## (100) CaMnSi surface (space group #129), 3.9-Å-thick slab
PBE results
surface energy: 1.15 J/m2

## dhcp Al (space group P63/mmc), (0001) surface, 16.4 Å film
PW91 results
density of states within about 0.2 eV of the Fermi level: 0.475 states/eV per atom

## ordered Ba₀.₅Sr₀.₅F₂ (space group #166)
revPBE results
remark: doubtful: it includes the strain energy of another functional's geometry
formation energy: -3.75 eV/atom

## TaNbC (space group C2/m), neutral Ta-on-Nb antisite, under +1.5% of biaxial strain in the (11-20) plane, 24-atom cell, from the pure elements
r²SCAN+D3(BJ)+SOC results
remark: doubtful: it includes the strain energy of another functional's geometry
formation energy: -0.16 eV